Task: estimate the r²SCAN on PBEsol geometries result for Ge randomly substituted for Ru in Ru (elemental ruthenium) (P6_3/mmc) (12.0 defects per 100 lattice sites).
Answer: Fermi-level DOS per atom 0.81 states/(eV atom)

Q: What does HSE06 ΔSCF on r²SCAN+rVV10 geometries give for a C atom (in a molecule with no bond to the surface; bonded to O and Ru; one of 2 alike) of intact adsorbed RuCpEt(CO)2 on α-cristobalite SiO2(101) with 4.9 Q³ silanols/nm² (θ = 0.61 nm⁻²) (remark: not checked against measurements)?
A: The core-level C 1s binding-energy shift (relative to C bonded to O and Ru in gaseous RuCpEt(CO)2) is 0.24 eV.